Computed values

r²SCAN gives ErSnO (space group P4/nmm) a formation energy of -2.34 eV/atom.
BEEF-vdW gives triclinic C₄H₁₀Br₂CuN₁₀ (space group P1̄, triclinic) (remark: doubtful: it includes the strain energy of another functional's geometry) a formation energy of 0.00 eV/atom.
rev-vdW-DF2 predicts that trigonal MoNbTe₆W (space group P3m1, trigonal) has a formation energy of -0.18 eV/atom.
MACE-MPA-0 (machine-learned potential) gives tetragonal Au₄Mg₃Mn (space group I4/mmm, tetragonal) a formation energy of -0.47 eV/atom.
PET-OMat-S (machine-learned potential) gives triclinic GaHS (space group P1, triclinic) (remark: doubtful: it includes the strain energy of another functional's geometry) a formation energy of -0.44 eV/atom.
MACE-MPA-0 (machine-learned potential) predicts that tetragonal AgAsHfSi (space group P4/nmm, tetragonal) has a formation energy of -0.43 eV/atom.
MACE-MPA-0 (machine-learned potential) predicts that Sn5Se4Te (space group I4/mmm) has a formation energy of -0.40 eV/atom.
N12 predicts that ZrAgAl (space group P-62m) has a formation energy of -0.24 eV/atom.
r²SCAN gives rhombohedral ordered SnS₀.₂Te₀.₈ (space group R3m, rhombohedral) a formation energy of -0.28 eV/atom.
GGA-PBEsol gives hexagonal GaInSe₃ (space group P6₃/mmc, hexagonal) a formation energy of -0.37 eV/atom.
rev-vdW-DF2 gives monoclinic ordered WVS₂.₅Te₁.₅ (space group Pm, monoclinic) a formation energy of -0.65 eV/atom.
r2SCAN+D3(BJ) predicts that monoclinic ordered Ga₂S₂Te₀.₅Se₀.₅ (space group Cm, monoclinic) has a formation energy of -0.64 eV/atom.